Q: What does vdW-DF-C09 give for an atomically thin sheet of rhombohedral NiSb₂Te₄ (R3̄m) (2 ML)?
A: The WF is 4.20 eV.

Q: What does SCAN give for monoclinic Cd₂P₃I (001) (C2/c) (d_slab = 14.7 Å)?
A: The WF is 5.03 eV.

Task: estimate the PBE result for orthorhombic TiMo (010) (Cmmm) (d_slab = 4.7 Å).
Answer: WF 4.57 eV

Q: What does r2SCAN give for the (100) surface of Sc4InN5 (C2/m) (9.2 Å film)?
A: The WF is 3.47 eV.

Task: estimate the r2SCAN result for the (11-20) surface of Hf2Zr2CN3 (R3m) (6.4 Å film).
Answer: WF 3.15 eV

As measured, TaSi2 (P6222) has a work function of 4.71 eV (298 K).
Task: estimate the revPBE result for tetragonal TaSi₂ (001) (I4/mmm) (d_slab = 16.3 Å).
Answer: WF 4.21 eV

Q: What does MS2 give for a thin (111)-oriented layer of TiH₂ (≈10 Å thick, H → Br substitution at the outermost H sites)?
A: The WF is 3.37 eV.

Q: What does PBEsol give for alpha-Nb₂C (100) (Pnma) (d_slab = 16.3 Å)?
A: The WF is 3.34 eV.

Task: estimate the LDA result for tetragonal Ti₂ZrCN₂ (110) (I4mm) (d_slab = 8.7 Å).
Answer: WF 3.33 eV

Task: estimate the HSE06 result for a thin (112̄0)-oriented layer of SbAs (≈10 Å thick, Sb → Bi substitution at the outermost Sb sites) (remark: doubtful).
Answer: WF 4.30 eV

Q: What does r2SCAN give for hexagonal TiCrP (101̄0) (P6̄2m) (d_slab = 22.2 Å) (remark: doubtful)?
A: The WF is 3.96 eV.

Q: What does PBEsol give for the (11-20) surface of CdMnTe2 (P-3m1) (8.3 Å film)?
A: The WF is 4.94 eV.

Task: estimate the PBEsol result for a thin (110)-oriented layer of NaBi (approx. thickness: 12 Å, orientation: {100} (parent cubic basis)).
Answer: WF 3.58 eV

Q: What does LDA give for tetragonal CoAgAl₂ (110) (P4/mmm) (d_slab = 6.0 Å) (remark: doubtful)?
A: The WF is 4.77 eV.

Task: estimate the LDA result for a sheet of Janus PtSSe (P3m1) (3 layers) (remark: doubtful).
Answer: WF 5.81 eV

Q: What does r2SCAN give for tetragonal CaPd₂As₂ (100) (I4/mmm) (d_slab = 8.6 Å)?
A: The WF is 4.14 eV.